Cu9 Si4 Sr1 (I4/mcm, no. 140) by r²SCAN -> r²SCAN adsorption energy difference ΔE_H* − ΔE_S* 1.35 eV
Ga2 Li1 Pt1 (Fm-3m, no. 225) by r²SCAN (remark: +1.19 eV on another face) -> r²SCAN adsorption energy difference ΔE_H* − ΔE_S* 1.94 eV